Calculated properties

According to DFT (PBEsol), CsCl-type FeCo (ε_biax = +4.5% in the (110) plane) has an orbital moment of the most magnetic element of 0.057 μB, an energy relative to the unstrained cell of 49.05 meV/atom and a mean in-plane stress, positive in tension of 14.59 GPa.